Formula, Space group, Functional, Calculated least direct gap [eV], Calculated band gap with spin-orbit coupling [eV], Density [g/cm³], Energy above competing phases [meV/atom]
In2Cd3HgAs2S4, "P1, no. 1", HSEsol, 1.25, 1.20, 5.62, 41